DFT results

Task: estimate the DFT (LDA) result for Ni3Fe3Se8 (C2/m, #12) (-4.5% (001) biaxial strain, out-of-plane dimension fixed).
Answer: average nearest-neighbor distance ⟨d_NN⟩ 2.266 Å, shortest Se–X distance (X in the first shell) 2.238 Å and longest Se bond length in the first coordination shell 2.417 Å

Q: What does DFT (PBEsol) give for ordered Sn0.25Ge0.75 (R3m, #160) ([0001] axis strained by +2%, remaining dimensions unchanged)?
A: The average nearest-neighbor distance ⟨d_NN⟩ is 2.531 Å, the shortest Sn–X distance (X in the first shell) is 2.609 Å and the longest Sn bond length in the first coordination shell is 2.681 Å.

Task: estimate the rev-vdW-DF2 result for WNbSe4 (P-3m1, #164) (lattice parameters set to NbWS4 values).
Answer: average nearest-neighbor distance ⟨d_NN⟩ 2.538 Å and ⟨d⟩ from the Se site to its 3 NNs 2.538 Å

Task: estimate the DFT (PBEsol) result for an ultrathin sheet of VTe2 (vanadium ditelluride).
Answer: average nearest-neighbor distance ⟨d_NN⟩ 2.675 Å, geometric thickness (center to center of the outermost atoms) 3.473 Å, unit-cell parameter a 3.525 Å and ⟨d⟩ from the V site to its 6 NNs 2.675 Å

Q: What does DFT (PBEsol) give for an ultrathin sheet of NiCrBr6?
A: The average nearest-neighbor distance ⟨d_NN⟩ is 2.435 Å, the geometric thickness (center to center of the outermost atoms) is 2.801 Å, the unit-cell parameter a is 6.218 Å and the ⟨d⟩ from the Ni site to its 6 NNs is 2.431 Å.

Task: estimate the rev-vdW-DF2 result for TiPtSe4 (P-3m1) (+2% biaxial strain in the (0001) plane, other dimensions held).
Answer: average nearest-neighbor distance ⟨d_NN⟩ 2.567 Å, shortest Se–X distance (X in the first shell) 2.528 Å and longest Se bond length in the first coordination shell 2.607 Å

Task: estimate the DFT (PBEsol) result for scheelite-type zirconium germanate ([001] axis strained by +2.25%, remaining dimensions unchanged).
Answer: average nearest-neighbor distance ⟨d_NN⟩ 1.844 Å, shortest O–X distance (X in the first shell) 1.786 Å and longest O bond length in the first coordination shell 1.786 Å

Q: What does DFT (PBE) give for MoTaO4 (P21/c, #14) (+3.38% shear, axes [001] and [010])?
A: The average nearest-neighbor distance ⟨d_NN⟩ is 2.028 Å, the shortest Mo–X distance (X in the first shell) is 2.082 Å and the longest Mo bond length in the first coordination shell is 2.163 Å.

Task: estimate the DFT (PBE) result for HfZrSr2O6 (P4/mmm, #123) (lattice parameters set to Sr2ZrTiO6 values).
Answer: average nearest-neighbor distance ⟨d_NN⟩ 2.195 Å and ⟨d⟩ from the Hf site to its 6 NNs 2.030 Å

Q: What does PBE+D3(BJ) give for LiScS2 (P3m1) (+1.5% biaxial strain in the (0001) plane, other dimensions held)?
A: The average nearest-neighbor distance ⟨d_NN⟩ is 2.405 Å, the shortest S–X distance (X in the first shell) is 2.311 Å and the longest S bond length in the first coordination shell is 2.807 Å.

Q: What does DFT (r2SCAN) give for ordered Cd0.25Zn0.75O (Amm2, #38) (lattice parameters set to MgZn3O4 values)?
A: The average nearest-neighbor distance ⟨d_NN⟩ is 1.930 Å and the ⟨d⟩ from the Cd site to its 4 NNs is 2.125 Å.

Task: estimate the DFT (PBEsol) result for Fe2BiLaO6 (R32, #155) (-2.4% (0001) biaxial strain, out-of-plane dimension fixed).
Answer: average nearest-neighbor distance ⟨d_NN⟩ 1.998 Å, shortest O–X distance (X in the first shell) 1.896 Å and longest O bond length in the first coordination shell 1.910 Å

Q: What does DFT (LDA) give for AlGaIn2As2P2 (Pmm2, #25) (+3% shear, axes [100] and [010])?
A: The average nearest-neighbor distance ⟨d_NN⟩ is 2.438 Å, the shortest Al–X distance (X in the first shell) is 2.384 Å and the longest Al bond length in the first coordination shell is 2.445 Å.

Q: What does DFT (PBE) give for Pt2Si3 (P63/mmc, #194) (+2.4% (0001) biaxial strain, out-of-plane dimension fixed)?
A: The average nearest-neighbor distance ⟨d_NN⟩ is 2.507 Å, the shortest Pt–X distance (X in the first shell) is 2.457 Å and the longest Pt bond length in the first coordination shell is 2.756 Å.

Task: estimate the DFT (LDA) result for Co6TaTi (P4/mmm, #123) (+2.25% shear, axes [110] and [001]).
Answer: average nearest-neighbor distance ⟨d_NN⟩ 2.459 Å, shortest Ta–X distance (X in the first shell) 2.495 Å and longest Ta bond length in the first coordination shell 2.535 Å

Q: What does DFT (r2SCAN) give for ZrTiCN (P4/mmm, #123) ([100] axis strained by +3%, remaining dimensions unchanged)?
A: The average nearest-neighbor distance ⟨d_NN⟩ is 2.217 Å, the shortest N–X distance (X in the first shell) is 2.217 Å and the longest N bond length in the first coordination shell is 2.301 Å.